DFT results

tetragonal CaPdAuAg [I-4m2] / PET-MAD-S 1.6 (machine-learned potential) / heat of formation: -0.48 eV per atom
monoclinic Au₂HgGeS₂Se₂ [C2] / GGA-PBEsol (remark: without LO-TO splitting) / maximum zone-center phonon frequency (no LO-TO splitting): 373 1/cm